First-principles data

We ran r2SCAN+rVV10//rev-vdW-DF2 on Ni(CO)$_{4}$ adsorbed at 5.7 CH$_{3}$ nm⁻² precoverage on the Ni-terminated δ-Ni$_{2}$Si(100) surface (axes b<a<c) (simulation cell of 1.05 nm² in the surface plane) (remark: the same calculation in rev-vdW-DF2 missed its lab check on clean surfaces; the layer rearranges into a higher form than its reference, and a lower one may exist; it may split as it lands) and found that its adsorption energy (negative if bound) is -1.55 eV.